HSE06 predicts that Ga5Al2Sb7 (space group I-4m2) (ε_[001] = -1.2%, uniaxial) has an a-axis lattice constant of 4.366 Å, a lattice constant c of 42.43 Å, a density of 5.153 g/cm³, a mean NN distance of 2.657 Å, a shortest Sb nearest-neighbour distance of 2.654 Å and a d_max from Sb to its first coordination shell of 2.664 Å.
r²SCAN gives ordered In0.5Al0.5P0.25As0.75 (space group Cmmm) (at a pressure of 2 GPa) an a-axis lattice constant of 7.706 Å, a b of 10.77 Å, a lattice constant c of 3.818 Å, a density of 5.652 g/cm³, a mean NN distance of 2.676 Å and a shortest In nearest-neighbour distance of 2.655 Å.